Simulation summary

BiAg5F8 (space group I-4m2) by r2SCAN meta-GGA -> dE_g/dP -26.9 meV/GPa, calculated V(dE_g/dV) 2.14 eV, calculated hydrostatic deformation potential of the lowest direct gap (dE/d ln V) 1.97 eV, B 79.7 GPa
C12H16BN6NaS3 (space group P-1) by r2SCAN+rVV10 -> dE_g/dP -91.9 meV/GPa, calculated V(dE_g/dV) 1.12 eV, calculated hydrostatic deformation potential of the lowest direct gap (dE/d ln V) 0.98 eV, B 12.2 GPa
BaMgZnV2O8 (space group Iba2) by r2SCAN meta-GGA -> dE_g/dP -2.8 meV/GPa, calculated V(dE_g/dV) 0.27 eV, calculated hydrostatic deformation potential of the lowest direct gap (dE/d ln V) 0.26 eV, B 95.6 GPa
Y2Si4CN6 (space group P21/c) by r2SCAN meta-GGA -> dE_g/dP 22.3 meV/GPa, calculated V(dE_g/dV) -3.91 eV, calculated hydrostatic deformation potential of the lowest direct gap (dE/d ln V) -4.85 eV, B 175 GPa
InBiSe3 (space group Pnma) by r2SCAN+rVV10 -> dE_g/dP -59.1 meV/GPa, calculated V(dE_g/dV) 2.09 eV, calculated hydrostatic deformation potential of the lowest direct gap (dE/d ln V) 2.30 eV, B 35.4 GPa
Co2Ca2O5 (space group P2/c) by r2SCAN+U -> dE_g/dP -7.4 meV/GPa, calculated V(dE_g/dV) 1.02 eV, calculated hydrostatic deformation potential of the lowest direct gap (dE/d ln V) 0.83 eV, log-log slope of magnetic moment versus volume 0.15, B 138 GPa
Ca2BaSi3O9 (space group P-1) by r2SCAN meta-GGA -> dE_g/dP 61.6 meV/GPa, calculated V(dE_g/dV) -5.28 eV, calculated hydrostatic deformation potential of the lowest direct gap (dE/d ln V) -5.22 eV, B 85.7 GPa
K2NiWO10P2 (space group P41212) by r2SCAN+U -> dE_g/dP -10.1 meV/GPa, calculated V(dE_g/dV) 0.82 eV, calculated hydrostatic deformation potential of the lowest direct gap (dE/d ln V) -0.10 eV, log-log slope of magnetic moment versus volume -0.04, B 81.1 GPa